[r2SCAN0] SrB2O4 (Pccn): formation energy = -3.0 eV/atom
[r2SCAN+rVV10] BaGeO(TeO3)2 (Ama2): formation energy = -1.8 eV/atom